| crystal | case | functional | remark | mean energy of the second-lowest Y d level in the conduction band relative to the VBM [eV] | minimum energy of the second-lowest Y d band within the conduction band, measured from the valence-band edge [eV] | upper edge of the second-lowest Y d resonance in the conduction band relative to the VBM [eV] | filling fraction of the second-lowest-lying Y d state in the conduction band [%] | Y-projected weight of the second-lowest Y d level within the conduction band [%] |
|---|---|---|---|---|---|---|---|---|
| Y-doped GaAs (F-43m, 6.25% of Ga sites substituted, 1.4×10²¹ cm⁻³) | periodically repeated neutral dopants, lattice constants fixed at the undoped r2SCAN values, no SOC | TASK on r2SCAN geometries | not checked against measurements | 4.99 | 4.53 | 5.42 | 0.0 | 32 |